Dy4GaSbS9 [Aea2] by HSE06 (remark: 4f levels left out) → calculated least direct gap 3.18 eV, calculated band gap with spin-orbit coupling 3.08 eV, calculated least direct gap with spin-orbit coupling 3.11 eV [observed: band gap 2.58 eV (orthorhombic)]
RbNa2SbS4 [I-42m] by r2SCAN+rVV10 → quadrupole coupling size (Na) 3.74 MHz, highest NQR line (Na) 1.87 MHz, field gradient Vzz (Sb) 0.90 ×10²¹ V/m², field gradient's asymmetry (Sb) 0.00, quadrupole coupling size (Sb) 11.9 MHz, highest NQR line (Sb) 3.56 MHz
Ti3TaMn4 [Pmmm] by r2SCAN → states at Fermi level with spin-orbit coupling 0.66 per eV per atom, cohesive energy with spin-orbit coupling 4.42 eV/atom
CoSn [C2/m] by r2SCAN → resistivity times mean free path along worst axis 42.5 ×10⁻¹⁶ Ω m²